First-principles data

crystal, case, functional, remark, ΔrG(25 °C) [kJ mol⁻¹]
formation of SiF₃(OH) and SiH(GeH₃)₂(SiH₃) from SiF₃(Si(GeH₃)₂(SiH₃)) and H₂O in aqueous solution, "1 M undissociated species in pure water, implicit solvent only", ωB97M-V/C-PCM//B3LYP-D4, checked against only a few measurements, -112.5